DFT results

- LiLaS₂ in R3̄m: PBEsol+D3 electron effective mass 0.46 electron masses
- Sr₂Cu₂CdO₂Se₂ in I4/mmm: r²SCAN electron effective mass 0.17 electron masses
- MgCdZnSeS2 in C2: optB88-vdW electron effective mass 0.16 electron masses
- Ga₂Al₂BAs₅ in R3m: MGGAC electron effective mass 0.16 electron masses
- LiTlRuH₆ in P312: WC electron effective mass 0.65 electron masses
- LuRhF₆ in R3̄: GGA-PBEsol (remark: doubtful: two programs disagree under PBEsol) electron effective mass 1.57 electron masses
- Mg2SeTe in R-3m: r²SCAN electron effective mass 0.26 electron masses
- GaB₄As₂P₂Sb in P1: DFT-LDA (remark: doubtful) electron effective mass 0.30 electron masses
- ordered Ba₀.₅Ca₀.₅Se₃ in Amm2: r²SCAN (remark: doubtful: the gap is so narrow that the bands may be inverted) electron effective mass 0.20 electron masses
- KAg₃ZrSe₄ in P4̄3m: r²SCAN electron effective mass 0.30 electron masses
- CdZn₃S₃Se in P3m1: DFT-LDA electron effective mass 0.13 electron masses
- Sr₃ZnN₂O in P4/mmm: r²SCAN (remark: doubtful) electron effective mass 0.56 electron masses
- SrPbN₂ in I4̄2d: mBEEF electron effective mass 0.29 electron masses
- LiTaRuPb in F4̄3m: GGA-PBEsol electron effective mass 0.48 electron masses
- MgZnSe2 in Pna21: r²SCAN+D3(BJ) electron effective mass 0.18 electron masses
- Sc₂BiSb₅S₁₂ in P1: r²SCAN (remark: doubtful) electron effective mass 0.77 electron masses
- RbVI₃ in P6₃/mmc: LDA+U (remark: not the ground state; doubtful) electron effective mass 0.63 electron masses
- AsSI in P21/m: r²SCAN+D3(BJ) electron effective mass 0.27 electron masses
- CsBaSb in P4/nmm: GGA-PBEsol electron effective mass 0.26 electron masses
- KPbF₃ in Pmmn: DFT-LDA (remark: doubtful) electron effective mass 0.75 electron masses
- Ca₃Nb₂O₈ in R3̄m: r²SCAN electron effective mass 0.48 electron masses
- BiSb3Te4Br4 in Cm: r²SCAN+D4 electron effective mass 0.50 electron masses
- Pb₂Cd₂S₃Te in R3m: revTPSS electron effective mass 0.73 electron masses
- MgCd₄ZnSe₆ in P3m1: TASK electron effective mass 0.18 electron masses
- ordered Al₀.₂₅In₀.₇₅S₂ in Cm: DFT-LDA electron effective mass 0.21 electron masses
- Rb₂CdGeSe₄ in I4̄2m: GGA-PBEsol electron effective mass 0.48 electron masses
- SnTiO₃ in P2₁/m: AM05+U (remark: doubtful) electron effective mass 4.40 electron masses
- PtNiO₄ in C2/m: rVV10 (remark: doubtful: the gap is so narrow that the bands may be inverted) electron effective mass 0.96 electron masses
- BaSrAuSb in F-43m: EV93 electron effective mass 0.18 electron masses
- Ge₂Sc₂S₂Te₃ in R3m: r²SCAN+rVV10 electron effective mass 0.74 electron masses
- GaAl₅P₅As in Cm: r²SCAN (remark: doubtful) electron effective mass 0.33 electron masses
- GeS₂O₈ in C2/m: r²SCAN+D3(BJ) electron effective mass 0.85 electron masses